First-principles data

| Formula | Symmetry | System | Method | Remark | Result |
|---|---|---|---|---|---|
| HfZrO4 (hafnium zirconium oxide) | P21 | Re_Zr center, an ordered alloy | HSE06 hybrid DFT | spin-orbit coupling matters here, and is left out; less sure for a partly filled d or f shell; a charge may not be stable; the host's gap may be too narrow | transition level above valence band (-1/-2) 4.87 eV; transition level below conduction band (-1/-2) 0.86 eV; transition level above valence band (-2/-3) 4.89 eV; transition level below conduction band (-2/-3) 0.85 eV; transition level above valence band (-3/-4) 4.96 eV; transition level below conduction band (-3/-4) 0.78 eV |
| ferroelectric orthorhombic ZrO2 | - | Rh_Zr center | DD-RSH-CAM | less sure for a partly filled d or f shell; a charge may not be stable | transition level above valence band (-3/-4) 5.42 eV; transition level below conduction band (-3/-4) 1.06 eV |
| GaN (gallium nitride) | - | Zn_Ga-Li_Ga, net spin 1 μB at charge 0 and 2 μB at charge -1, in a metastable form at charge 0 | DD-r2SCAN | may be a broken-symmetry spin state | transition level above valence band (0/-1) 0.66 eV; transition level below conduction band (0/-1) 3.03 eV |
| AlN (aluminum nitride) | - | Hf_Al center, net spin 1 μB at charge 0 and 2 μB at charge -1 | r2SCAN meta-GGA | the spin is unsure; this method missed its lab check | transition level above valence band (0/-1) 4.88 eV; transition level below conduction band (0/-1) 0.02 eV |
| 4H-SiC | - | Sc_Si-O_C, on the hexagonal site of C and the quasi-cubic site of Si, net spin 1 μB at charge 0 and 0 μB at charge -1 | DD-r2SCAN | - | transition level above valence band (0/-1) 2.81 eV; transition level below conduction band (0/-1) 0.69 eV |
| InAl3P4 (indium aluminum phosphide) | P-43m | H_P center, an ordered alloy | HSE06 hybrid DFT | a charge may not be stable; the host's gap may be too narrow | transition level above valence band (0/-1) 2.12 eV; transition level below conduction band (0/-1) 0.28 eV; transition level above valence band (-1/-2) 2.30 eV; transition level below conduction band (-1/-2) 0.11 eV |
| Al2SbAs | P-4m2 | W_i center, an ordered alloy | HSE06 hybrid DFT | a lower state may be missing; spin-orbit coupling matters here, and is left out; less sure for a partly filled d or f shell; a charge may not be stable; this method missed its lab check | transition level above valence band (+2/+1) 0.24 eV; transition level below conduction band (+2/+1) 1.10 eV |
| monoclinic HfO2 | P21/c | V_O-V_Hf, on the O site with 3 Hf neighbours at a mean 2.08 Å, net spin 1 μB at charge -1 and 0 μB at charge -2 | r2SCAN meta-GGA | one charge is never the lowest (negative U); this method missed its lab check | transition level above valence band (-1/-2) 0.74 eV; transition level below conduction band (-1/-2) 3.84 eV |
| corundum (Al2O3) | - | Os_Al center, in its lowest form at each charge | r2SCAN meta-GGA | not checked against measurements | transition level above valence band (0/-1) 4.21 eV; pressure coefficient of the transition level's height above the valence band (0/-1) 8 meV/GPa; pressure coefficient of the transition level's depth below the conduction band (0/-1) 41 meV/GPa |
| rhombohedral BaTiO3 | R3m | Mg_Ti center | r2SCAN with HSE06 band edges + a polaron self-interaction correction | a charge may not be stable; the host's gap is unsure; the carriers probably lie mostly on the host's atoms | transition level above valence band (0/-1) 0.60 eV; transition level below conduction band (0/-1) 3.36 eV; transition level above valence band (-1/-2) 0.65 eV; transition level below conduction band (-1/-2) 3.31 eV |
| rhombohedral MoS2 | - | K_i center | r2SCAN+rVV10 with HSE06 band edges + a hydrogenic model with r2SCAN's band mass | a lower state may be missing | transition level above valence band (+1/0) 1.35 eV; transition level below conduction band (+1/0) 0.08 eV |
| InGaZnO4 (indium gallium zinc oxide) | P2/m | V_In-Ga_Zn, with its cations ordered, on the In site with 6 O neighbours at a mean 2.19 Å, net spin 2 μB at charge +2 and 1 μB at charge +1 | HISS | the same atoms are lower as another defect; this method missed its lab check | transition level above valence band (+2/+1) 1.18 eV; transition level below conduction band (+2/+1) 2.86 eV |
| zinc-blende AlP | F-43m | Gd on Al's site | HSE06 hybrid DFT | not converged with the cell's size; a charge may not be stable; 4f levels left out | transition level above valence band (+2/+1) 0.09 eV; transition level below conduction band (+2/+1) 2.20 eV |
| MgAl2O4 spinel | Fd-3m | interstitial Pd | r2SCAN with HSE06 band edges | a lower state may be missing; less sure for a partly filled d or f shell; the host's gap may be too narrow | transition level above valence band (+2/+1) 3.04 eV; transition level below conduction band (+2/+1) 4.14 eV; transition level above valence band (+1/0) 4.03 eV; transition level below conduction band (+1/0) 3.16 eV; transition level above valence band (0/-2) 6.42 eV; transition level below conduction band (0/-2) 0.77 eV |
| Si | - | Si_i-Bi_Si, net spin 1 μB at charge +2 and 0 μB at charge +1, in a metastable form at charge +2 | DD-r2SCAN | one charge is never the lowest (negative U); the pair isn't bound at some charges | transition level above valence band (+2/+1) 0.38 eV; transition level below conduction band (+2/+1) 0.77 eV |
| cubic Sc2O3 | Ia-3 | interstitial Co | DD-RSH-CAM | a lower state may be missing; less sure for a partly filled d or f shell; a charge may not be stable; an unsure finite-size correction; the carriers may be the host's own; the host's gap may be too wide; this method missed its lab check | transition level above valence band (+5/+3) 0.18 eV; transition level below conduction band (+5/+3) 7.10 eV |